First-principles data

Within PET-MAD-S 1.6 (machine-learned potential), Pb incorporated on the Sn sublattice (site 1 of 2) in Cu1 Ni2 Sn1 (Amm2, No. 38) (1 of 8 replaced) is found to have a substitution energy of 1.11 eV.

Within r2SCAN, O5 Sn1 W1 (Pmc2₁, No. 26) (remark: doubtful) is found to have a hole conductivity effective mass (directional harmonic mean) of 2.490 m_0.

Within HSE06, C7 Si1 (P3m1, No. 156) is found to have a calculated minimum vertical band gap of 4.307 eV.

A neutral Ge vacancy (next to 2 S and 1 Se) in a sheet of Ge2SSe (32-atom cell) was studied in PBE, where its separation of the outermost nuclei along the surface normal equals 2.873 Å, its average nearest-neighbor outward relaxation at the defect site equals 0.317 Å and its maximum host-atom displacement Δr_max equals 0.352 Å.

In the lab, BP (zincblende, F-43m) shows a density of 2.94 g/cm³. boron monophosphide (P6₃/mmc, No. 194) was studied in rev-vdW-DF2, where its cell parameter a equals 3.210 Å, its c equals 7.132 Å, its crystal density equals 2.180 g cm⁻³, its mean nearest-neighbour distance equals 1.853 Å and its mean layer spacing equals 3.566 Å.

Within HSE06@PBE, an As1 O6 Pb1 Sb1(112̄0) slab (P312, No. 149) (7.8 Å thick film) is found to have a calculated minimum vertical band gap of 4.190 eV.

Pb incorporated on the Al sublattice (site 5 of 8) in Al8 N5 P3 (P3m1, No. 156) (12.5% Pb substitution) was studied in PBE (remark: doubtful), where its D(E) averaged from about 0.4 eV below to about 0.4 eV above EF equals 0.178 states/eV per atom.

The (11-20) surface of MgFeO2 (R-3m) (5.9 Å film) was studied in PBEsol, where its mean nearest-neighbour distance equals 1.998 Å, its z_max − z_min of the slab's atomic positions equals 4.356 Å and its shortest interatomic distance d_min equals 1.962 Å.

Within rev-vdW-DF2, a 2D sheet of lead(II) oxalate (P1̄, No. 2) (2 ML) is found to have a valence band maximum below the vacuum level of 5.90 eV.

A neutral Ge-on-Si antisite (site 1 of 2) in Si3GeO8 (Cmmm) (24-atom cell, from the pure elements) was studied in SevenNet-l3i5 (machine-learned potential), where its E_f equals 3.26 eV.

Within r2SCAN, an Au4 Lu1 Zr1(100) slab (C2/m, No. 12) (8.9 Å thick film) is found to have a work function of 4.89 eV.

Within r²SCAN+rVV10, an Ag1 Ca1(001) slab (Cmcm, No. 63) (9.4 Å thick film) is found to have a work function of 3.22 eV.

a Fe1 Ni1(101̄1) slab (R3̄m, No. 166) (6.4 Å thick film) was studied in PBEsol, where its D(E) averaged from about 0.2 eV below to about 0.2 eV above EF equals 1.111 states/eV per atom, its spin polarisation near the Fermi level equals -66.61 % and its max. atomic spin moment ms equals 2.771 μB.

Within PBE, a 2D sheet of Bi2 Ge1 Sb2 Sn1 Te8 (remark: doubtful) is found to have a valence band maximum below the vacuum level of 4.86 eV.

Au2CdHfSn2 (R3m) was studied in PET-OMAD-S (machine-learned potential), where its elastic stiffness constant C44 equals 21.51 GPa.

C1 Si3 (P3m1, No. 156) was studied in r²SCAN+D4, where its D(E) averaged from about 0.4 eV below to about 0.4 eV above EF equals 0.171 states/eV per atom.

Al1 B2 Ba1 O7 Sc1 (R3, No. 146) was studied in PBE (remark: doubtful), where its hole conductivity effective mass (directional harmonic mean) equals 8.457 m_0.

a C5 Hf1 Ta2 V2(010) slab (Immm, No. 71) (4.4 Å thick film) was studied in PBEsol, where its surface energy γ equals 1.83 J m-2.

Within PET-OMAD-S (machine-learned potential), S incorporated on the P sublattice (3-fold site) in Mo1 Ni1 P1 (P6̄2m, No. 189) (1 of 9 replaced) is found to have a substitution energy of 1.31 eV.

Within PBE, Ge3 In4 O14 Si1 (R3̄m, No. 166) is found to have a calculated largest energy gap near the Fermi level of 1.149 eV and a calculated energy separation between the highest filled and lowest empty states of 1.149 eV.

The (11-20) surface of BAlSb2 (R3m) (4.0 Å film) was studied in PBE, where its mean nearest-neighbour distance equals 2.320 Å, its z_max − z_min of the slab's atomic positions equals 2.967 Å and its shortest interatomic distance d_min equals 2.194 Å.

Within PBE, Bi substituting for Ta in TaMo3N4 (P-6m2) (1 in 4) is found to have a D(E) averaged from about 0.4 eV below to about 0.4 eV above EF of 0.379 states/eV per atom.

Within PBEsol, an As1 In5 N1 P3(010) slab (Imm2, No. 44) (4.1 Å thick film) is found to have an E_vac − E_CBM of 4.50 eV.

Within SevenNet-0 (machine-learned potential), SnZr3O4F6 (Fm-3m) is found to have a ΔEf of -3.24 eV per atom.

Within PET-OMAD-S (machine-learned potential), Li2ZrN2 (P-3m1) is found to have a volume per atom of 9.9 A^3/atom.

Within PBEsol, an ordered Ga₀.₅Al₀.₅(010) slab (Cm, No. 8) (4.5 Å thick film) is found to have a D(E) averaged from about 0.2 eV below to about 0.2 eV above EF of 0.503 states/eV per atom.

Within PBEsol, a Bi1 Ga1 In2 Sb2(010) slab (Imm2, No. 44) (4.6 Å thick film) is found to have an E_vac − E_CBM of 3.99 eV.

Zr2Ti3N5 (R-3m) was studied in PBE, where its D(E) averaged from about 0.4 eV below to about 0.4 eV above EF equals 0.382 states/eV per atom.

an As2 In6 P3 Sb1(101̄0) slab (P31m, No. 157) (13.0 Å thick film) was studied in PBE, where its E_vac − E_CBM equals 4.20 eV.

As1 Ga2 In3 P4 (R3m, No. 160) was studied in PW91, where its calculated largest energy gap near the Fermi level equals 0.574 eV and its calculated energy separation between the highest filled and lowest empty states equals 0.574 eV.

Within LDA, a Ca1 Ni2 Si2(100) slab (I4/mmm, No. 139) (8.0 Å thick film) is found to have a work function of 4.17 eV.

Within rev-vdW-DF2, Al12P10SbAs (Amm2) is found to have a hole conductivity effective mass (directional harmonic mean) of 0.399 m_0.